Computed values

| compound | space group | case | theory | remark | result |
|---|---|---|---|---|---|
| (100) Ba2Bi2O5 surface | P21/c | against: water | band alignment in G0W0 (on r²SCAN's bands) | - | margin for making hydrogen at pH 7 by G0W0 1.62 eV; margin for making oxygen at pH 7 by G0W0 0.49 eV; limiting margin for splitting neutral water by G0W0 0.49 eV |
| (110) NaGaTe2 surface | I4/mcm | - | band alignment in G0W0 (on r²SCAN's bands) | about 1.6 eV less on a face of like energy | margin for making hydrogen at pH 7 by G0W0 0.54 eV |
| K3SbSe3 | P213 | (100) surface | band alignment in G0W0 (on r²SCAN's bands) | about 0.7 eV less on a face of like energy | margin for making hydrogen at pH 7 by G0W0 2.51 eV |
| (001) ErBiO3 surface | Ibca | against: water | band alignment in G0W0 (on r²SCAN's bands) | about 0.9 eV less on a face of like energy; a learned potential puts a cut that couldn't be used 0.12 J/m² lower | margin for making hydrogen at pH 7 by G0W0 2.89 eV |
| BiZrO4 | P-1 | (01-1) surface | band alignment in G0W0 (on r²SCAN's bands) | about 0.4 eV more on a face of like energy | margin for making hydrogen at pH 7 by G0W0 -0.56 eV; limiting margin for splitting neutral water by G0W0 at the most stable face -0.56 eV |
| In2Ti2O7 | C2/m | (110) surface | band alignment in G0W0 (on r²SCAN's bands) | about 0.6 eV more on a face of like energy | margin for making hydrogen at pH 7 by G0W0 0.47 eV; limiting margin for splitting neutral water by G0W0 at the most stable face 0.47 eV |
| (0001) Li2Cd3O4 surface | R-3m | against: water | band alignment in G0W0 (on r²SCAN's bands) | - | margin for making hydrogen at pH 7 by G0W0 1.29 eV; margin for making oxygen at pH 7 by G0W0 -0.45 eV; limiting margin for splitting neutral water by G0W0 -0.45 eV |
| (110) KAlTe2 surface | I4/mcm | - | band alignment in G0W0 (on r²SCAN's bands) | about 2.2 eV less on a face of like energy | margin for making hydrogen at pH 7 by G0W0 2.70 eV |